K2S2O5 (space group P21/m, no. 11), substitutional N on the O site (site 1 of 3), 1 out of 20 | r2SCAN+D3(BJ) (remark: doubtful: it includes the strain energy of another functional's geometry) | substitution energy E_sub: 4.3 eV
ScRhGe (space group Pnma), Y substituting for Sc, 1 in 8 | PBEsol | substitution energy E_sub: 0.2 eV
Ba6PtSb2 (space group P31m, no. 157), substitutional In on the Sb site, 1 out of 6 | r²SCAN | substitution energy E_sub: 1.8 eV
Ir7Co (space group Fm-3m, no. 225), substitutional Rh on the Co site, 1 out of 4 | MACE-MPA-0 (machine-learned potential) | substitution energy E_sub: -0.2 eV
La3NiIn5 (space group P31m, no. 157), substitutional Tl on the In site (9-fold site), 1 out of 15 | HSE06 | substitution energy E_sub: 0.2 eV
CaMg4Rh (space group Pmma, no. 51), substitutional Ag on the Mg site (6-fold site), 1 out of 16 | LDA | substitution energy E_sub: 0.0 eV
beta-gallium telluride, substitutional Co on the Te site, 1 out of 16 | r2SCAN+D3(BJ) | substitution energy E_sub: 3.8 eV
Nb2Tl5S4Br9 (space group C2/m), In substituting for Tl (6-fold site), 1 in 10 | r²SCAN | substitution energy E_sub: 0.5 eV